Simulation summary

With RPBE//rev-vdW-DF2, we obtain for a NH adlayer on the Al-terminated γ-TiAl(110) surface (simulation cell of 1.37 nm² in the surface plane) (remark: not checked against measurements; the surface itself rearranges; may be far too high, as forms that rebuild the surface were set aside) an average formation energy per adsorbate at a coverage of 15.3 nm⁻², relative to gas-phase NH3 and H2 of -0.23 eV.
With rev-vdW-DF2, we obtain for an adlayer of Al(CH3) on W(110) (1.14 nm² cell) (remark: not checked against measurements) a mean formation energy per adsorbate at 0.9 per nm², against Al(s), CH4(g) and H2(g) of -0.79 eV, a mean formation energy per adsorbate at 5.3 per nm², against Al(s), CH4(g) and H2(g) of -0.98 eV, a mean formation energy per adsorbate at 7.0 per nm², against Al(s), CH4(g) and H2(g) of -1.00 eV, a mean formation energy per adsorbate at 8.8 per nm², against Al(s), CH4(g) and H2(g) of -0.95 eV and a mean formation energy per adsorbate at 10.5 per nm², against Al(s), CH4(g) and H2(g) of -0.74 eV.
Calculations on atomic tantalum adsorbed as a layer on Al-terminated Al3Ta(110) (simulation cell of 1.4 nm² in the surface plane) with optB88-vdW//rev-vdW-DF2 (remark: not checked against measurements) yield an integral formation energy per adsorbate at 0.7 nm⁻², Ta(s) reference of 2.14 eV and an integral formation energy per adsorbate at 17.2 nm⁻², Ta(s) reference of 0.64 eV.
With rev-vdW-DF2, we obtain for an adlayer of atomic Ta on Si-terminated TaSi2(10-12) (1.53 nm² cell) (remark: not checked against measurements; at best metastable in rev-vdW-DF2; lies above a mixture of thinner and denser layers in rev-vdW-DF2; may be far too high, as forms that rebuild the surface were set aside) an integral formation energy per adsorbate at 7.9 nm⁻², Ta(s) reference of 0.52 eV.
Calculations on CN adlayer on the Al/Ir-terminated IrAl(110) surface (simulation cell of 1.02 nm² in the surface plane) with optB88-vdW//rev-vdW-DF2 (remark: not checked against measurements) yield an adlayer formation energy per adsorbate at 1.0 nm⁻², from CH4(g), NH3(g) and H2(g) of 2.06 eV, an adlayer formation energy per adsorbate at 2.0 nm⁻², from CH4(g), NH3(g) and H2(g) of 2.06 eV, an adlayer formation energy per adsorbate at 2.9 nm⁻², from CH4(g), NH3(g) and H2(g) of 2.02 eV, an adlayer formation energy per adsorbate at 3.9 nm⁻², from CH4(g), NH3(g) and H2(g) of 2.02 eV, an adlayer formation energy per adsorbate at 5.9 nm⁻², from CH4(g), NH3(g) and H2(g) of 2.09 eV and an adlayer formation energy per adsorbate at 6.8 nm⁻², from CH4(g), NH3(g) and H2(g) of 2.17 eV.
Calculations on the cobalt (0001) surface with adsorbed SiH (simulation cell of 0.85 nm² in the surface plane) with r²SCAN+rVV10//rev-vdW-DF2 (remark: not checked against measurements; its magnetic state may differ from rev-vdW-DF2's) yield an average formation energy per adsorbate at a coverage of 9.4 nm⁻², relative to gas-phase SiH4 and H2 of -1.19 eV, an average formation energy per adsorbate at a coverage of 11.8 nm⁻², relative to gas-phase SiH4 and H2 of -0.99 eV, an average formation energy per adsorbate at a coverage of 14.1 nm⁻², relative to gas-phase SiH4 and H2 of -0.91 eV, an average formation energy per adsorbate at a coverage of 15.3 nm⁻², relative to gas-phase SiH4 and H2 of -0.76 eV and an average formation energy per adsorbate at a coverage of 18.8 nm⁻², relative to gas-phase SiH4 and H2 of -0.22 eV.
Calculations on the nickel (111) surface with adsorbed NH (simulation cell of 0.85 nm² in the surface plane) with rev-vdW-DF2 (remark: not checked against measurements) yield an average formation energy per adsorbate at a coverage of 1.2 nm⁻², relative to gas-phase NH3 and H2 of -0.25 eV, an average formation energy per adsorbate at a coverage of 4.7 nm⁻², relative to gas-phase NH3 and H2 of -0.21 eV, an average formation energy per adsorbate at a coverage of 7.1 nm⁻², relative to gas-phase NH3 and H2 of -0.02 eV and an average formation energy per adsorbate at a coverage of 9.4 nm⁻², relative to gas-phase NH3 and H2 of 0.10 eV.
Calculations on an adlayer of CHC on Al/Ru-terminated RuAl(110) (1.01 nm² cell) with r²SCAN+rVV10//rev-vdW-DF2 (remark: not checked against measurements; at best metastable in rev-vdW-DF2; a forced packing, past saturation; the slab's lower magnetic state isn't used) yield an average formation energy per adsorbate at a coverage of 8.9 nm⁻², relative to gas-phase CH4 and H2 of 3.43 eV.
Calculations on the CH3C adlayer on the Si/Ti-terminated C54-TiSi2(131) surface (a < b < c) (simulation cell of 1.11 nm² in the surface plane) with r²SCAN+rVV10//rev-vdW-DF2 (remark: not checked against measurements) yield an average formation energy per adsorbate at a coverage of 0.9 nm⁻², relative to gas-phase CH4 and H2 of 1.49 eV, an average formation energy per adsorbate at a coverage of 1.8 nm⁻², relative to gas-phase CH4 and H2 of 1.40 eV, an average formation energy per adsorbate at a coverage of 2.7 nm⁻², relative to gas-phase CH4 and H2 of 1.49 eV, an average formation energy per adsorbate at a coverage of 3.6 nm⁻², relative to gas-phase CH4 and H2 of 1.54 eV, an average formation energy per adsorbate at a coverage of 5.4 nm⁻², relative to gas-phase CH4 and H2 of 1.62 eV and an average formation energy per adsorbate at a coverage of 7.2 nm⁻², relative to gas-phase CH4 and H2 of 1.75 eV.
Calculations on a MeCp* layer on Ir(211) (simulation cell of 1.09 nm² in the surface plane) with rev-vdW-DF2 (remark: not checked against measurements; a forced packing, past saturation) yield an average formation energy per adsorbate at a coverage of 3.7 nm⁻², relative to gas-phase CH4 and H2 of 4.75 eV.
With optB88-vdW//rev-vdW-DF2, we obtain for an adlayer of OH on Co/Si-terminated CoSi2(110) (1.21 nm² cell) (remark: not checked against measurements; lies above a mixture of thinner and denser layers in rev-vdW-DF2) an average formation energy per adsorbate at a coverage of 4.9 nm⁻², relative to gas-phase H2O and H2 of -0.94 eV and an average formation energy per adsorbate at a coverage of 6.6 nm⁻², relative to gas-phase H2O and H2 of -0.92 eV.
Calculations on the (110) facet of CsCl-type RuSi, Ru/Si-terminated, with adsorbed CH3C (simulation cell of 0.97 nm² in the surface plane) with r²SCAN+rVV10//rev-vdW-DF2 (remark: not checked against measurements) yield an average formation energy per adsorbate at a coverage of 9.3 nm⁻², relative to gas-phase CH4 and H2 of 2.45 eV and an average formation energy per adsorbate at a coverage of 10.3 nm⁻², relative to gas-phase CH4 and H2 of 2.63 eV.
With rev-vdW-DF2, we obtain for an adlayer of SiF on Mo(111) (1.2 nm² cell) an adlayer formation energy per adsorbate at 0.8 nm⁻², from HF(g), SiH4(g) and H2(g) of -2.88 eV, an adlayer formation energy per adsorbate at 2.5 nm⁻², from HF(g), SiH4(g) and H2(g) of -2.89 eV, an adlayer formation energy per adsorbate at 5.8 nm⁻², from HF(g), SiH4(g) and H2(g) of -2.90 eV, an adlayer formation energy per adsorbate at 8.3 nm⁻², from HF(g), SiH4(g) and H2(g) of -2.78 eV, an adlayer formation energy per adsorbate at 10.0 nm⁻², from HF(g), SiH4(g) and H2(g) of -2.61 eV and an adlayer formation energy per adsorbate at 11.6 nm⁻², from HF(g), SiH4(g) and H2(g) of -2.46 eV.
With optB88-vdW//rev-vdW-DF2, we obtain for an atomic I overlayer on the mixed Sc/Si termination of ScSi(010) (axis convention c < a < b) (simulation cell of 1.16 nm² in the surface plane) (remark: not checked against measurements; the program warned about an electronic state) a ΔE_f per adsorbate at 6.0 nm^-2 vs. I2(g), mean of -2.38 eV and a ΔE_f per adsorbate at 6.9 nm^-2 vs. I2(g), mean of -2.27 eV.
With r²SCAN+rVV10//rev-vdW-DF2, we obtain for layer of I adatoms on the (110) surface of NiAl with mixed Al-Ni termination (simulation cell of 0.94 nm² in the surface plane) (remark: not checked against measurements) a ΔE_f per adsorbate at 7.5 nm^-2 vs. I2(g), mean of -1.53 eV and a ΔE_f per adsorbate at 8.5 nm^-2 vs. I2(g), mean of -1.40 eV.
Calculations on CH adlayer on Si-terminated NbSi2(10-12) (simulation cell of 1.53 nm² in the surface plane) with RPBE//rev-vdW-DF2 (remark: not checked against measurements; the surface itself rearranges; at best metastable in rev-vdW-DF2; a forced packing, past saturation) yield an average formation energy per adsorbate at a coverage of 11.7 nm⁻², relative to gas-phase CH4 and H2 of 2.13 eV.
Calculations on the rhodium (211) surface with adsorbed SiCl (simulation cell of 1.07 nm² in the surface plane) with rev-vdW-DF2 (remark: the surface itself rearranges; at best metastable in rev-vdW-DF2) yield an adlayer formation energy per adsorbate at 10.3 nm⁻², from SiH4(g), HCl(g) and H2(g) of -2.64 eV.
With r²SCAN+rVV10//rev-vdW-DF2, we obtain for an adlayer of atomic N on N/Ti-terminated TiN(100) (1.07 nm² cell) (remark: not checked against measurements; the surface itself rearranges) a ΔE_f per adsorbate at 3.7 nm^-2 vs. N2(g), mean of 0.88 eV, a ΔE_f per adsorbate at 5.6 nm^-2 vs. N2(g), mean of 0.96 eV, a ΔE_f per adsorbate at 7.5 nm^-2 vs. N2(g), mean of 1.00 eV, a ΔE_f per adsorbate at 9.3 nm^-2 vs. N2(g), mean of 1.01 eV and a ΔE_f per adsorbate at 11.2 nm^-2 vs. N2(g), mean of 1.04 eV.
Calculations on CH-covered Si-terminated PtSi(011) (cell axes b < a < c) (simulation cell of 1.58 nm² in the surface plane) with rev-vdW-DF2 (remark: not checked against measurements) yield an average formation energy per adsorbate at a coverage of 0.6 nm⁻², relative to gas-phase CH4 and H2 of 2.04 eV.
Calculations on layer of H adatoms on the (100) surface of HfN with mixed Hf-N termination (simulation cell of 1.03 nm² in the surface plane) with r²SCAN+rVV10//rev-vdW-DF2 (remark: not checked against measurements; the program warned about an electronic state) yield a ΔE_f per adsorbate at 17.5 nm^-2 vs. H2(g), mean of -0.34 eV, a ΔE_f per adsorbate at 19.5 nm^-2 vs. H2(g), mean of -0.33 eV and a ΔE_f per adsorbate at 23.4 nm^-2 vs. H2(g), mean of -0.24 eV.
Calculations on an adlayer of NH2 on Si-terminated ZrSi2(021) (axes c < a < b) (0.92 nm² cell) with RPBE//rev-vdW-DF2 (remark: not checked against measurements) yield an average formation energy per adsorbate at a coverage of 1.1 nm⁻², relative to gas-phase NH3 and H2 of -0.99 eV, an average formation energy per adsorbate at a coverage of 4.4 nm⁻², relative to gas-phase NH3 and H2 of -0.53 eV and an average formation energy per adsorbate at a coverage of 6.6 nm⁻², relative to gas-phase NH3 and H2 of -0.34 eV.
With rev-vdW-DF2, we obtain for layer of Cl adatoms on the (111) surface of Cu (simulation cell of 0.9 nm² in the surface plane) a ΔE_f per adsorbate at 8.9 nm^-2 vs. Cl2(g), mean of -1.77 eV, a ΔE_f per adsorbate at 10.0 nm^-2 vs. Cl2(g), mean of -1.61 eV and a ΔE_f per adsorbate at 12.2 nm^-2 vs. Cl2(g), mean of -1.00 eV.
Calculations on a layer of adsorbed (CH3)3CN on Mo/Si-terminated tetragonal MoSi2(110) (simulation cell of 1.25 nm² in the surface plane) with optB88-vdW//rev-vdW-DF2 (remark: not checked against measurements) yield an adlayer formation energy per adsorbate at 0.8 nm⁻², from CH4(g), NH3(g) and H2(g) of 1.13 eV, an adlayer formation energy per adsorbate at 1.6 nm⁻², from CH4(g), NH3(g) and H2(g) of 1.25 eV, an adlayer formation energy per adsorbate at 2.4 nm⁻², from CH4(g), NH3(g) and H2(g) of 1.34 eV and an adlayer formation energy per adsorbate at 3.2 nm⁻², from CH4(g), NH3(g) and H2(g) of 1.52 eV.
Calculations on layer of F adatoms on the Si-terminated (112) surface of tetragonal WSi2 (simulation cell of 1.24 nm² in the surface plane) with optB88-vdW//rev-vdW-DF2 (remark: not checked against measurements; the surface itself rearranges; may be far too high, as forms that rebuild the surface were set aside) yield a ΔE_f per adsorbate at 19.3 nm^-2 vs. F2(g), mean of -3.82 eV and a ΔE_f per adsorbate at 23.3 nm^-2 vs. F2(g), mean of -3.65 eV.